First-principles data

Calculations on a 2D form of Sb$_{2}$Se$_{2}$Te (in-plane ε$_{xx}$ = ε$_{yy}$ = +3%) with PBE (remark: without LO-TO splitting) yield a top zone-centre optical mode of 176 cm^-1.